r2SCAN run on tetragonal Zr6AgAl intermetallic [I4/mmm, #139] finished: resistivity times mean free path along worst axis = 26.4 ×10⁻¹⁶ Ω m²